{"compound": "orthorhombic Sr-Pd-Zn compound SrPdZn4", "space_group": "Pmma", "method": "r²SCAN", "cell volume per atom [Å^3/atom]": 19.7}
{"compound": "tetragonal Zr-Cu-Zn compound ZrCu4Zn4", "space_group": "I4/mmm", "method": "r²SCAN", "cell volume per atom [Å^3/atom]": 13.9}